{"formula": "uncovered (110) face of molybdenum", "case": "C atom (bonded to H and 2 C, and to 2 Mo of the surface; one of 3 alike) of intact adsorbed HfCp(NMe2)3, coverage 0.89 per nm²", "xc": "PBEsol ΔSCF on r²SCAN+rVV10 geometries", "remark": "not checked against measurements; partly dissociated, with a bond stretched by over 18%", "core-level C 1s binding-energy shift (relative to C bonded to H, 2 C and Hf in gaseous HfCp(NMe2)3, after adding the adsorbate-free surface's work function) [eV]": -0.96}
{"formula": "4H-SiC", "case": "pair made of Ga incorporated on the Si sublattice and vanadium incorporated on the Si sublattice, on the hexagonal site of Si and the quasi-cubic site of Si, net spin 1 μB at charge -1 and 2 μB at charge -2", "xc": "HISS", "remark": "the pair isn't bound at some charges", "ΔQ (-1/-2) [amu^½ Å]": 0.69, "maximum ionic displacement between the -1 and -2 charge states [angstrom]": 0.08}
{"formula": "GeS2 with an amorphous structure", "case": "one Kr atom", "xc": "PBE0-D3(BJ) on r²SCAN+rVV10 geometries", "remark": "not checked against measurements; a learned potential made the glass; in some cells what the saddle joins is unconfirmed, or the barrier is only a lower bound for its path", "permeation energy barrier ΔE_perm (top of the easiest pathway through the glass, with the free gas as zero), median value for 5 cells [eV]": 0.52, "diffusion energy barrier ΔE_diff (top of the easiest pathway through the glass, with the lowest-energy site as zero), median value for 5 cells [eV]": 0.87}
{"formula": "amorphous In-Ga-Zn oxide (In:Ga:Zn = 2:1:3)", "case": "Zn atom (with a share of the trapped electrons; neighbours O at 1.92, 2.02 and 2.05 Å; nearest metal In at 2.55 Å; 6.4 Å from the defect) at an O vacancy holding one H (charge -1; as H on metal; the missing O was bonded to 3 In and 1 Zn; nearest metals In at 2.0 Å, Zn at 2.4 Å, In at 2.4 Å, In at 2.5 Å and Zn at 2.9 Å)", "xc": "DFT-r2SCAN", "remark": "a learned potential made the glass; metals trap two of the electrons, and in HSE06 such forms are almost never as stable as charge +1; includes a lasting rearrangement of the glass", "additional s electron count in the atom's sphere compared with its defect-free value": 0.06}
{"formula": "amorphous SiO2 (OSiMe3: 2.1 nm⁻², OH: 2.1 nm⁻²)", "case": "O atom (in C3H6O2; bonded to C, and to Si of the surface) of reacted EtCOOH (turned into C4H9O2 (with CH3 from the slab, on Si)), coverage 0.69 per nm²", "xc": "PBEsol ΔSCF on r²SCAN+rVV10 geometries", "remark": "not checked against measurements; one small patch, and a learned potential made the glass; the surface is metastable, as it has a lower form; other products may be lower", "core-level O 1s binding-energy shift relative to O bonded to C in gaseous EtCOOH [eV]": -1.53}
{"formula": "Al3Zr", "sg": "I4/mmm", "case": "randomly placed interstitial C atoms, D023 structure, 5.8 per 100 lattice sites", "xc": "DFT-PBEsol", "shortest C–C distance [angstrom]": 3.98, "shortest C–Zr distance [angstrom]": 2.18, "shortest C–Al distance [angstrom]": 1.98, "shortest Zr–Zr distance [angstrom]": 3.97, "shortest Zr–Al distance [angstrom]": 2.81, "shortest Al–Al distance [angstrom]": 2.71}
{"formula": "ordered Hf0.5Zr0.5O2", "sg": "Pc", "case": "Ta-Y pair (Ta(Hf)–Y(Zr)), polar orthorhombic phase, Hf and Zr in alternate (001) planes, charge -1, spin 1/2, about C1 symmetry, nucleus: O with 1 Ta at 2.14 Å, 2 Zr at 2.14 to 2.28 Å and 1 Hf at 2.22 Å, 2.14 Å from the atom with the most spin", "xc": "DFT-HSE06", "oxygen-17 hyperfine interaction tensor eigenvalue closest to zero [MHz]": 4.29, "¹⁷O principal hyperfine coupling constant (middle by magnitude) [MHz]": 5.34, "principal component of A(¹⁷O) with the largest absolute value [MHz]": -5.34, "core-polarization contribution to the ¹⁷O isotropic hyperfine coupling constant [MHz]": 1.24}
{"formula": "β-Ga2O3", "case": "Ca-Sn pair (Ca(Ga)–Sn(Ga)), charge +1, spin 1/2, on the Ga site with 6 O at a mean 2.00 Å and the Ga site with 6 O at a mean 2.00 Å, about C1 symmetry, nucleus: Ga with 4 O at 1.81 to 1.90 Å, 1.9 Å from the atom with the most spin", "xc": "PBEsol on HSE06 geometries", "CQ(⁶⁹Ga) [MHz]": 27.8, "spin-up minus spin-down electron count in the atom's Voronoi cell [electrons]": -0.003}